Calculated properties

[scalar-relativistic ωB97M-V] an isolated pair of neutral Ne and Ni atoms, lowest electronic state found, spin-unrestricted (remark: unlike r2SCAN's): excess of α over β electrons at an interatomic distance of 1.6 Å = 0.00
[r²SCAN-D4//ωB97X-D3(BJ)] gas-phase dissociative electron attachment e⁻ + GaMe2(OSiMe3) → GaMe(OSiMe3)⁻ + CH3 (remark: not checked against measurements): 0 K thermochemical threshold energy = 1.43 eV
[HSE06 hybrid DFT] YAG (Y₃Al₅O₁₂) (Ia3̄d), ruthenium at an interstitial site (remark: a lower state may be missing; less sure for a partly filled d or f shell; an unsure finite-size correction; the host's gap may be too narrow; this method missed its lab check): (+4/+5) thermodynamic transition level above the valence band edge = 0.65 eV, (+4/+5) thermodynamic transition level below the conduction band edge = 5.64 eV
[HSE06 on r²SCAN geometries] amorphous oxide with a metal composition of In:Ga:Zn = 2:1:3, H atom (neighbours Ga at 1.59 Å (which has 3 O), Zn at 1.81 Å (3 O), In at 2.39 Å (4 O); nearest O at 2.58 and 2.65 Å) at an O vacancy holding one H (charge -1; as H on metal; the missing O was bonded to 1 In, 1 Ga and 2 Zn; nearest metals In at 1.9 Å, Ga at 1.9 Å, Zn at 2.4 Å, Zn at 2.4 Å and Zn at 3.4 Å) (remark: such values missed their lab check, which had only other elements; a learned potential made the glass; it may ionize in a larger cell; metals trap two of the electrons, and in HSE06 such forms are almost never as stable as charge +1): electric quadrupole coupling constant C_Q of the ²H nucleus = 0.078 MHz, quadrupolar asymmetry parameter η_Q = 0.38
[HSE06 (partly with r²SCAN force constants) + T-matrix and Boltzmann transport] ZnInGaO₄ (zinc indium gallium oxide) (R3m), substitutional niobium on the gallium site, ordered cell, q = +2, no phonon-electron scattering, n_def = 1e20 cm⁻³, isotropic average (remark: the same calculation in r2SCAN missed its lab check on dopants that give free carriers; the defect's scattering is probably a little low; the real, disordered material conducts heat much less well; probably a little high, from the phonon mesh): suppression of the phonon thermal conductivity at 300 K = 11 %, added lattice thermal resistivity Δ(1/κ_L) at 300 K = 4.7 m K/kW
[r²SCAN+rVV10] a free-standing (011) film of 8 cation layers cut from polar orthorhombic (Pca21) Hf0.5Zr0.5O2, polar axis c, Hf and Zr in alternate planes, at +1.5% biaxial strain, with 1 × (OH⁻ added on the positive face and H⁺ added on the negative face) per 39 Å² cell (remark: not checked against measurements): average bond length d_avg in cation layer 1 counted from the face on the positive side of the polarization = 2.090 angstrom, average bond length d_avg in cation layer 2 counted from the face on the positive side of the polarization = 2.148 angstrom, average bond length d_avg in cation layer 3 counted from the face on the positive side of the polarization = 2.149 angstrom, average bond length d_avg in cation layer 4 counted from the face on the positive side of the polarization = 2.149 angstrom, average bond length d_avg in cation layer 5 counted from the face on the positive side of the polarization = 2.146 angstrom, average bond length d_avg in cation layer 6 counted from the face on the positive side of the polarization = 2.144 angstrom
[harmonic transition-state theory on optB88-vdW//rev-vdW-DF2] the reaction Al(N(CH3)2)F2* → AlF2* + N(CH3)2* on Al/Rh-terminated RhAl(110) (remark: the same calculation in rev-vdW-DF2 missed its lab check on barriers): log10 of the rate constant of the forward reaction in s⁻¹ at 200 °C = 4.5, log10 of the rate constant of the forward reaction in s⁻¹ at 300 °C = 6.0, log10 of the rate constant of the forward reaction in s⁻¹ at 400 °C = 7.1, log10 of the reverse reaction rate per site in s⁻¹ at unit coverages and 300 °C = 9.8, log10 γ at 300 °C, γ = reaction probability per gas-surface collision = 0.0
[HSE06 + transition-state theory with r²SCAN prefactors] H interstitial in amorphous In-Ga-Zn-O (In:Ga:Zn = 1:3:6), 154-atom cell, configuration 4 (remark: a learned potential made the glass; the activation energy is too high, to judge by measurements): E_a(D) of the defect (q = +1, 100–400 °C) = 1.00 eV, log10 of the diffusion pre-exponential factor D_0 in cm²/s, charge state +1, 100 to 400 °C = -1.4
[ωB97M-V/SMD//B3LYP-D4] aqueous oxidation of the Si-Si bond of Si(OH)-Si across the dimer of a nine-atom cage cut from Si(100) and capped with H (a cluster model of silicon) by H2O2, 3 extra explicit H2O, [etchant] = 1 M, multistep oxidation pathway (remark: this method missed its lab check; the change with temperature is unreliable): activation free energy at 80 °C (largest rise from the reactants or any earlier minimum) = 103.9 kJ mol⁻¹, log10 of the pseudo-first-order Eyring rate constant per bond in s⁻¹ at 80 °C and 1 mol/L etchant = -2.5
[r2SCAN meta-GGA] amorphous Ga-Zn oxide (Ga:Zn = 1:2), O atom (bonded to 2 Ga and 1 Zn; 2.01 Å from the defect) at interstitial H (charge +1; as a hydroxyl; nearest metals Zn at 2.5 Å, Zn at 2.7 Å, Zn at 2.8 Å, Ga at 2.8 Å and Ga at 3.1 Å) (remark: not checked against measurements; a learned potential made the glass; includes a lasting rearrangement of the glass; without the cell's charged background, about 0.2 eV higher per unit of positive charge; with the core hole its sign may differ): initial-state O 1s core-level binding energy shift relative to the O average in the defect-free film = 0.18 eV, O 1s BE shift (initial state only, same atom, defective minus pristine) = 0.34 eV
[DFT (PBEsol)] Pca2₁ HfO₂ with 6.25% Y on cation sites, compensated by vacancies on 1.56% of O sites, coherently strained (111) film, 0% biaxial, disorder represented by one Hf₃₀Y₂O₆₃ quasirandom cell, single ferroelectric domain, 1-axis long, 3-axis parallel to the fluorite-referenced polarization (remark: not checked against measurements): stress-form piezoelectric constant (e33) = -1.20 C m⁻², stress-form piezoelectric constant (e31) = -1.29 C m⁻², stress-form piezoelectric constant (e32) = -1.31 C m⁻², stress-form piezoelectric constant (e15) = -0.18 C m⁻², stress-form piezoelectric constant (e24) = 0.66 C m⁻²
[harmonic transition-state theory on optB88-vdW//rev-vdW-DF2] the reaction CCHCHCO* → CCHCHC* + O* on Rh(111) (remark: the same calculation in rev-vdW-DF2 missed its lab check on barriers): log10 of the rate constant of the forward reaction in s⁻¹ at 200 °C = -3.9, log10 of the rate constant of the forward reaction in s⁻¹ at 300 °C = -0.8, log10 of the rate constant of the forward reaction in s⁻¹ at 400 °C = 1.3, log10 of the reverse reaction rate per site in s⁻¹ at unit coverages and 300 °C = -0.7
[r²SCAN on HSE06 geometries] diamond (C), defect pair of a monovacancy and a monovacancy, charge +1, spin 1/2, about Cs symmetry, nucleus: C with 3 C at 1.49 to 1.51 Å, 2.64 Å from the atom with the most spin (remark: may be spin-contaminated): N↑ − N↓ in the atom's Voronoi cell = -0.344 electrons
[r²SCAN with HSE06 band edges] 3C-SiC (F4̄3m), substitutional manganese on the carbon site (remark: a further charge may be stable; this method missed its lab check): upper limit of the stable charge-state range = 2 e, minimum stable charge q_min = 0.00 e
[rev-vdW-DF2] CH₃C(O)₂CHC(CH₃)O* → CH₃C(CH)O* + CH₃C(O)O* on Cu(111): stretched C–C distance of the dissociating bond in the transition state = 1.91 angstrom, imaginary frequency of the transition state (magnitude, rigid slab) = 359 cm^-1, net adsorbate charge at the transition state from Bader analysis = -1.52 e, zero-point energy contribution to the forward activation barrier = -0.07 eV
[PBEsol ΔSCF on r²SCAN+rVV10 geometries] Ru(0001) with a quarter monolayer of atomic oxygen adsorbed at hcp hollows in a (2×2) arrangement, F atom (bonded to Ru of the surface) of reacted NF3 (split into FN (on Ru) and 2 × F (on Ru)), at a coverage of 0.99/nm² (remark: not checked against measurements; other products may be lower): F 1s core-electron binding energy shift (ΔCEBE) relative to F bound to N in an isolated NF₃ molecule once the adsorbate-free substrate's work function is added = -7.33 eV
[r²SCAN + Boltzmann transport with electron-phonon scattering] CrB-type YGe (Cmcm), with b the longest axis and c the shortest (remark: this method missed its lab check on Hall coefficients for a constant mean free path; so anisotropic that a polycrystal's value can lie far from the mean): ordinary low-field Hall coefficient R_H for B ∥ a at 295 K (negative for electrons) = 0.276 ×10⁻¹⁰ m³/C, ordinary Hall coefficient R_0 at 295 K in a weak field parallel to b (negative for electron-like carriers) = 4.82 ×10⁻¹⁰ m³/C, normal Hall coefficient at 295 K in a weak magnetic field parallel to c (negative for n-type conduction) = 9.89 ×10⁻¹⁰ m³/C, ordinary ⟨R_H⟩ (295 K, B → 0, orientation average) = 4.99 ×10⁻¹⁰ m³/C, phonon-limited Hall mobility at 295 K from direction-averaged transport coefficients = 17 cm2/V·s
[ωB97X-D3(BJ)] gaseous MoCl3(NCMe)2, name: bis(acetonitrile)trichloromolybdenum: Hirshfeld atomic charge of Mo = 0.49 e, Hirshfeld atomic charge of each Cl = -0.33 e, Hirshfeld charge on each acetonitrile ligand = 0.25 e, Hirshfeld spin population on the Mo atom = 2.37, minimum stockholder (Hirshfeld) spin population at an individual Cl atom = 0.11, highest Cl Hirshfeld spin population = 0.16
[r2SCAN meta-GGA] alpha-GaN, substitutional chlorine on the nitrogen site, charge state +2: mean Bader charge on 4 Ga atoms at 2.4 Å from the defect centre = 1.58 e, mean Bader charge on 9 N atoms at 3.2 Å from the defect centre = -1.60 e, mean Bader charge on 3 N atoms at 3.3 Å from the defect centre = -1.60 e
[B2GP-PLYP-D3(BJ)//ωB97X-D3(BJ)] dissociative electron ionisation of an isolated IrClBr₂ molecule into IrBr₂⁺, atomic chlorine and 2 outgoing electrons (remark: not checked against measurements; a ground state's spin is unsure): 0 K thermochemical threshold energy = 12.12 eV
[harmonic transition-state theory on r²SCAN+rVV10//rev-vdW-DF2] SiClI(a) → SiI(a) + Cl(a) on the Si-terminated (112) face of the tetragonal polymorph of MoSi₂ (remark: the same calculation in rev-vdW-DF2 missed its lab check on barriers): log10 of the rate constant of the forward reaction in s⁻¹ at 200 °C = 8.6, log10 of the rate constant of the forward reaction in s⁻¹ at 300 °C = 9.3, log10 of the rate constant of the forward reaction in s⁻¹ at 400 °C = 9.7
[detailed balance with unit sticking on rev-vdW-DF2] SiI₃CH₂CHCH₂ adsorbed on the (111) facet of NiSi₂ with Si as the terminating layer (remark: this method missed its lab check on binding energies): desorption rate constant at 200 °C, log10(k/s⁻¹) = 6.6, desorption rate constant at 300 °C, log10(k/s⁻¹) = 8.9, desorption rate constant at 400 °C, log10(k/s⁻¹) = 10.5
[harmonic transition-state theory on optB88-vdW//rev-vdW-DF2] *CCHCHCCCHO + *O → *CCHCHCCCO + *OH on Mo(111) (remark: the same calculation in rev-vdW-DF2 missed its lab check on barriers): log10 of the forward rate constant in site⁻¹ s⁻¹ at 200 °C and unit coverages = -0.6, log10 of the forward rate constant in site⁻¹ s⁻¹ at 300 °C and unit coverages = 1.9, log10 of the forward rate constant in site⁻¹ s⁻¹ at 400 °C and unit coverages = 3.6, log10 of the reverse reaction rate per site in s⁻¹ at unit coverages and 300 °C = 4.7
[HSE06 ΔSCF] Si₂N₂O/Si(001) interface, O atom (bonded to 2 Si at 1.64 Å with an angle of 131°; 0.6 Å into the amorphous Si2N2O from the interface) in a stack (remark: atoms' shifts narrowly missed their lab check; one small model of the interface): O 1s BE shift (reference: mean peak position inside the amorphous Si₂N₂O film) = -0.30 eV
[PBE0-D3(BJ)//ωB97X-D3(BJ)] dissociative electron ionisation of an isolated MoCl₅ molecule into MoCl₄⁺, atomic chlorine and 2 outgoing electrons (remark: not checked against measurements): 0 K thermochemical threshold energy = 10.66 eV
[LAK on r²SCAN geometries] amorphous oxide with a metal composition of In:Ga:Zn = 4:1:1, In atom (with a share of the trapped electrons; neighbours O at 2.12, 2.17, 2.17, 2.33 and 2.47 Å; nearest metal In at 3.16 Å; 2.07 Å from the defect) at an O vacancy (charge 0; the missing O was bonded to 3 In and 1 Zn; nearest metals In at 1.7 Å, In at 2.1 Å, Zn at 2.3 Å, In at 2.4 Å and Zn at 3.3 Å) (remark: such values missed their lab check, which had only other elements; a learned potential made the glass; it may ionize in a larger cell): ¹¹⁵In NQCC (C_Q) = 260 MHz, quadrupolar asymmetry parameter η_Q = 0.56
[HSE06-D3//r²SCAN+rVV10] butanal adsorbed on amorphous Si2N2O with 1.7 NH2, 3.4 OH and 3.4 NH per nm², coverage 0.85 per nm², intact (remark: not checked against measurements; one small patch, and a learned potential made the glass; the surface is metastable, as it has a lower form): E_ads (negative for stable adsorption) = -1.39 eV
[DD-r²SCAN] monoclinic HfO₂, defect pair of a vacant oxygen site and substitutional aluminum on the hafnium site, most stable geometry for each charge state (remark: its two charges lie on unlike sites or axes; not checked against measurements): (−1/0) thermodynamic transition level above the valence band edge = 5.13 eV, pressure coefficient of ε(0/-1) − E_V = -6 meV/GPa, shift per unit pressure of the (0/-1) trap depth measured from the conduction band edge, E_C − E_T = 13 meV/GPa
[ωB97M-V//ωB97X-D3(BJ)] the gas-phase dissociation SeEtF⁻ → SeF + C2H5⁻ (remark: not checked against measurements): E_diss at 0 K = 3.76 eV
[DD-PBE0 on HSE06 geometries] zinc-blende SiGe (F-43m), vacancy of Ge next to interstitial F, an ordered alloy, charge -2, spin 1/2, about Cs symmetry, nucleus: Ge with 4 Si at 2.40 to 2.43 Å, 4.13 Å from the atom with the most spin, mean of 2 alike: N↑ − N↓ in the atom's Voronoi cell = 0.025 electrons
[transition-state theory on ωB97M-V//r²SCAN+rVV10] amorphous SiO2 with 4.1 OH per nm², carrying the product of O-H* + Mo(PhEt)2 → O-Mo(PhEt)(PhEt·H)*, reaction Mo(PhEt)(PhEt·H)* + H2 → MoH(PhEt)(PhEt·H)* + H* (with that H on an atom that held the fragment), cell footprint 1.45 nm², gas pressure set to 10 Pa (remark: not checked against measurements; a lower path may exist; a product has no bond to the surface, and might desorb; a structure isn't fully relaxed; one patch of a glass that a learned potential made; other bonds change too; the precursor's own reaction is doubtful; the saddle covers only part of the step; the slab has a lower form): log10 of the reverse rate constant in s⁻¹ at 250 °C = 3.7
[rev-vdW-DF2] C4* (star) → CCC* + C* on Ir(211), star-C4: three bare carbon atoms around a fourth (remark: not checked against measurements; the surface itself rearranges): ΔE of reaction with adsorbates at infinite separation = -0.87 eV